Calculated properties

[PBEsol] BaSrIn (110) (F-43m, cubic), 5.8 Å thick film: E_surf = 0.4 J/m²
[PBEsol] TiMnRuSn (110) (F-43m, cubic), 6.5 Å thick film: E_surf = 1.9 J/m²
[MEAM (force field)] Mn2Fe5Co (11-20) (R3m, rhombohedral), 4.8 Å thick film: E_surf = 2.1 J/m²
[r2SCAN] ScGaAl (010) (Pnma, orthorhombic), 8.1 Å thick film: E_surf = 1.5 J/m²
[PBEsol] WRh2Cu (100) (I4/mmm, tetragonal), 7.7 Å thick film: E_surf = 3.0 J/m²
[r2SCAN] HfFe4Ge2 (100) (P42/mnm, tetragonal), 10.4 Å thick film: E_surf = 1.8 J/m²
[r2SCAN] Ti2Ga5 (100) (P4/mbm, tetragonal), 4.5 Å thick film: E_surf = 1.7 J/m²
[MACE-MPA-0 (machine-learned potential)] KLuO2 (R-3m), (11-20) surface, 8.4 Å film: E_surf = 1.1 J/m²
[MACE-MPA-0 (machine-learned potential)] CoNi2Al2 (I4/mmm), (001) surface, 21.5 Å film: E_surf = 2.9 J/m²
[MACE-MPA-0 (machine-learned potential)] BaCo2Si2 (I4/mmm), (100) surface, 7.8 Å film: E_surf = 1.2 J/m²
[MS0] Hf6SnC (11-20) (R-3, rhombohedral), 12.7 Å thick film (remark: doubtful: it includes the strain energy of another functional's geometry): E_surf = 2.0 J/m²
[LDA] Y2PdGa (110) (Fm-3m, cubic), 5.0 Å thick film: E_surf = 1.1 J/m²
[r2SCAN+rVV10] CrNi2 (I4/mmm), (001) surface, 5.3 Å film (remark: doubtful: it includes the strain energy of another functional's geometry): E_surf = 2.8 J/m²
[HISS] MgZnO2 (100) (P-4m2, tetragonal), 14.6 Å thick film (remark: doubtful: it includes the strain energy of another functional's geometry): E_surf = 1.3 J/m²
[r2SCAN+rVV10] YScCu2O4 (P-3m1), (11-20) surface, 5.0 Å film: E_surf = 1.3 J/m²
[LDA] SrTcO3 (100) (C2/m, monoclinic), 18.2 Å thick film (remark: doubtful: it includes the strain energy of another functional's geometry): E_surf = 0.6 J/m²
[PET-MAD-S 1.6 (machine-learned potential)] Zn2GaPN4 (100) (I-4, tetragonal), 11.1 Å thick film: E_surf = 2.9 J/m²
[EAM (force field)] TiMo (100) (Pmmn, orthorhombic), 6.6 Å thick film: E_surf = 1.7 J/m²
[r2SCAN] LaZr2Ir2 (100) (I4/mmm, tetragonal), 6.8 Å thick film: E_surf = 1.7 J/m²
[r2SCAN] YNiAu (P21/c), (001) surface, 3.4 Å film: E_surf = 1.5 J/m²
[HSE06] CoAu5 (101) (P4/mmm, tetragonal), 11.1 Å thick film (remark: doubtful: it includes the strain energy of another functional's geometry): E_surf = 1.2 J/m²
[r2SCAN+SOC] RhCu5 (Cmmm), (100) surface, 7.3 Å film (remark: doubtful: it includes the strain energy of another functional's geometry): E_surf = 1.9 J/m²
[r2SCAN] Ra2Si (111) (Fm-3m, cubic), 9.3 Å thick film: E_surf = 0.3 J/m²
[r2SCAN] lacunar spinel Ti4GaS8 (001), 14.8 Å thick film: E_surf = 0.3 J/m²